Calculated properties

r2SCAN run on InKSe2 (No. 166) finished: ΔEf = -1.06 eV per atom
r2SCAN run on Gd2HgNa2O5 (No. 11) finished: ΔEf = -2.45 eV per atom
r2SCAN+D4 run on NH4Se2Br3 (P-1) finished: ΔEf = -0.37 eV per atom
r2SCAN run on Ag2Se (P212121) finished: ΔEf = -0.13 eV per atom [experiment: formation enthalpy -38 kJ/mol (298 K)]
r2SCAN+rVV10 run on ordered Cs0.25Li0.75F (No. 129) finished: ΔEf = -3.08 eV per atom
PBEsol run on monoclinic promethium(III) oxide finished: ΔEf = -3.42 eV per atom
PBEsol run on dilithium molybdate (No. 2) finished: ΔEf = -2.17 eV per atom [experiment: Li2MoO4 (hexagonal, R-3): formation enthalpy -1521 kJ/mol]
r2SCAN run on Ga2Ni3Sr (No. 191) finished: ΔEf = -0.39 eV per atom
r2SCAN run on Mg5In (P4/mmm) finished: ΔEf = -0.07 eV per atom
r2SCAN+U run on FeO6RaSi2 (No. 123) finished: ΔEf = -2.88 eV per atom
PBE run on ReO2 (I4/mcm) finished: ΔEf = -0.47 eV per atom [experiment: ReO2 (phase not stated): formation enthalpy -432.9 kJ/mol, or -1.496 eV/atom (298 K)]
r2SCAN+U+rVV10 run on ordered VBr2.5Cl0.5 (No. 1) finished: ΔEf = -1.12 eV per atom
r2SCAN+U run on manganese antimonate (No. 136) finished: ΔEf = -1.78 eV per atom
r2SCAN run on L12 TiIr3 (Pm-3m) finished: ΔEf = -0.78 eV per atom
r2SCAN+rVV10 run on LiCoSe2 (P-3m1) finished: ΔEf = -0.74 eV per atom
r2SCAN+rVV10 run on HfPbS4Tl2 (No. 10) finished: ΔEf = -1.00 eV per atom
rev-vdW-DF2 run on Br2I2Pd (No. 13) finished: ΔEf = -0.16 eV per atom
PBE run on Na2PdS2 (No. 36) finished: ΔEf = -0.85 eV per atom
r2SCAN+rVV10 run on AgNaTe (No. 62) finished: ΔEf = -0.64 eV per atom
r2SCAN run on BiLaO3 (No. 62) finished: ΔEf = -2.41 eV per atom
r2SCAN run on FeIr3 (No. 65) finished: ΔEf = -0.11 eV per atom
r2SCAN+D4 run on As3OPS5 (No. 1) finished: ΔEf = -0.42 eV per atom
r2SCAN run on LiPbPt (No. 194) finished: ΔEf = -0.45 eV per atom
PBE run on C2WY (No. 62) finished: ΔEf = -0.30 eV per atom
r2SCAN+U+rVV10 run on thallium manganese chloride (No. 74) finished: ΔEf = -1.47 eV per atom
r2SCAN+rVV10 run on LiHoF4 (P4/nbm) finished: ΔEf = -4.12 eV per atom
HSEsol run on BaHg3S4 (No. 23) finished: ΔEf = -0.80 eV per atom
r2SCAN run on Pt3Si2Y (No. 191) finished: ΔEf = -0.92 eV per atom
PBEsol run on LaNi2Ru3 (No. 191) finished: ΔEf = -0.01 eV per atom
r2SCAN+rVV10 run on Hg2TaF6 (P-1), no spin finished: ΔEf = -2.69 eV per atom
r2SCAN run on CoGa3Zn (No. 166) finished: ΔEf = -0.07 eV per atom
r2SCAN run on Ba3Os2Tc2O12 (R-3m) finished: ΔEf = -2.01 eV per atom